reaction SiH2BrI⁺(g) → SiH2I(g) + Br⁺(g) by ωB97M-V//ωB97X-D3(BJ) (remark: not checked against measurements) -> 0 K dissociation energy 5.90 eV
reaction IrOI⁺(g) → IrO(g) + I⁺(g) by ωB97M-V//ωB97X-D3(BJ) (remark: not checked against measurements; includes a large, rough spin-orbit shift; a ground state's spin is unsure; spin-contaminated) -> 0 K dissociation energy 3.60 eV
NCO neutral loss (MoCl5(NCO)⁻ → MoCl5⁻, gas phase) by ωB97M-V//ωB97X-D3(BJ) (remark: not checked against measurements; far from the other functionals) -> 0 K dissociation energy 1.96 eV
gas-phase dissociation AlMe2(OPh)⁻ → AlMe2 + OPh⁻ by ωB97M-V//ωB97X-D3(BJ) (remark: not checked against measurements) -> 0 K dissociation energy 2.36 eV
the gas-phase dissociation MoFCl4⁺ → MoCl4 + F⁺ by ωB97M-V//ωB97X-D3(BJ) (remark: not checked against measurements) -> 0 K dissociation energy 11.09 eV
gas-phase fragmentation of the AlCl2(NSi2H6)⁻ anion to Cl⁻ and neutral AlCl(NSi2H6) by ωB97M-V//ωB97X-D3(BJ) (remark: not checked against measurements) -> 0 K dissociation energy 2.61 eV
the gas-phase dissociation MgClI⁻ → MgCl + I⁻ by ωB97M-V//ωB97X-D3(BJ) (remark: not checked against measurements) -> 0 K dissociation energy 1.55 eV
reaction IrF3Cl⁺(g) → IrF3(g) + Cl⁺(g) by ωB97M-V//ωB97X-D3(BJ) (remark: not checked against measurements; a ground state's spin is unsure) -> 0 K dissociation energy 4.32 eV
gas-phase dissociation Ta(NtBu)(NMe2)2⁺ → Ta(NMe2)2 + NtBu⁺ (rearranged) by ωB97M-V//ωB97X-D3(BJ) (remark: not checked against measurements) -> 0 K dissociation energy 5.88 eV
gas-phase dissociation SiEtCl3⁺ → SiCl3 + C2H5⁺ by ωB97M-V//ωB97X-D3(BJ) (remark: not checked against measurements) -> 0 K dissociation energy 1.79 eV
dissociation of gaseous MgCl(OH)⁻ into MgCl and OH⁻ by ωB97M-V//ωB97X-D3(BJ) (remark: not checked against measurements) -> 0 K dissociation energy 3.52 eV
gas-phase dissociation TaCl3(NMe2)⁺ → TaCl3 + NMe2⁺ by ωB97M-V//ωB97X-D3(BJ) (remark: not checked against measurements; a ground state's spin is unsure; spin-contaminated; the ion is taken intact, though it has a lower isomer) -> 0 K dissociation energy 6.02 eV